Calculated properties

PET-OMat-S (machine-learned potential) run on Ge3Si3N8 (Pm, monoclinic), neutral vacancy on the silicon sublattice (site 2 of 3), 28-atom supercell, referenced to the pure elements finished: defect formation enthalpy ΔH_f = 11.10 eV